| Compound | Case | Functional | Remark | Minimum energy thermochemically required for the reaction at 0 K [eV] |
|---|---|---|---|---|
| gas-phase dissociative ionization e⁻ + TaF4(NHMe) → TaF4 + NHMe⁺ (rearranged) + 2 e⁻ | - | PBE0-D3(BJ)//ωB97X-D3(BJ) | not checked against measurements | 10.01 |
| the gas-phase ion-pair formation e⁻ + Si(NsBu2) → Si⁻ + NsBu2⁺ (rearranged) + e⁻ | - | ωB97M-V//ωB97X-D3(BJ) | not checked against measurements | 7.02 |
| gas-phase dissociative ionization e⁻ + Me2S → SMe + CH3⁺ + 2 e⁻ | parent molecule: dimethyl sulfide | B2GP-PLYP-D3(BJ)//ωB97X-D3(BJ) | not checked against measurements | 12.76 |
| gas-phase dissociative electron attachment e⁻ + Mo(PhEt)(CO) → Mo(CO)⁻ + PhEt | PhEt: ethylbenzene | r2SCAN-D4//ωB97X-D3(BJ) | not checked against measurements; the double hybrid and the other functionals disagree; a ground state's spin is unsure | 1.81 |
| dissociative electron ionisation of an isolated SrH molecule into Sr⁺, neutral H and 2 outgoing electrons | - | B2GP-PLYP-D3(BJ)//ωB97X-D3(BJ) | not checked against measurements | 7.23 |
| gas-phase dissociative electron attachment e⁻ + AlH(SMe) → Al(SMe) + H⁻ | - | ωB97M-V//ωB97X-D3(BJ) | not checked against measurements | 0.89 |
| inelastic electron–CH2ClCH2Cl collision yielding the cation CH2Cl⁺ and the anion CH2Cl⁻ in the gas phase | parent molecule: 1,2-dichloroethane | PBE0-D3(BJ)//ωB97X-D3(BJ) | not checked against measurements | 11.91 |
| the gas-phase dissociative electron attachment e⁻ + GeMe3(OSiMe3) → GeMe2(OSiMe3) + CH3⁻ | - | ωB97M-V//ωB97X-D3(BJ) | not checked against measurements | 3.39 |
| the gas-phase dissociative electron attachment e⁻ + SiCl2(OiPr) → SiCl2⁻ + OiPr | - | ωB97M-V//ωB97X-D3(BJ) | not checked against measurements | 1.87 |
| process (COF)2(g) + e⁻ → OCFCO(g) + F⁺(g) + 2e⁻ | parent molecule: oxalyl fluoride | CCSD(T)//ωB97X-D3(BJ) | - | 22.27 |
| H-loss channel giving CF3CHCCF3⁻ in DEA to gaseous CF3CH=CHCF3 | parent molecule: (E)-1,1,1,4,4,4-hexafluoro-2-butene | B2GP-PLYP-D3(BJ)//ωB97X-D3(BJ) | not checked against measurements | 2.12 |
| gas-phase ion-pair formation e⁻ + SnMe3(NH2) → SnMe3⁺ + NH2⁻ + e⁻ | - | PBE0-D3(BJ)//ωB97X-D3(BJ) | not checked against measurements | 8.94 |
| the gas-phase ion-pair formation e⁻ + Pt(CO) → Pt⁻ + CO⁺ + e⁻ | - | PBE0-D3(BJ)//ωB97X-D3(BJ) | not checked against measurements; includes a large, rough spin-orbit shift | 15.04 |
| dissociative electron ionisation of isolated RuF(CO)2 (products: RuF(CO), CO⁺, 2 e⁻) | - | B2GP-PLYP-D3(BJ)//ωB97X-D3(BJ) | not checked against measurements | 16.48 |
| gas-phase ion-pair formation e⁻ + AlCl(NMe3) → Al(NMe3)⁺ + Cl⁻ + e⁻ | - | PBE0-D3(BJ)//ωB97X-D3(BJ) | not checked against measurements | 6.27 |
| the gas-phase dissociative ionization e⁻ + Hhfac → CF3C(OH)CC(O)CF3 + H⁺ + 2 e⁻ | parent molecule: hexafluoroacetylacetone (enol) | ωB97M-V//ωB97X-D3(BJ) | - | 18.58 |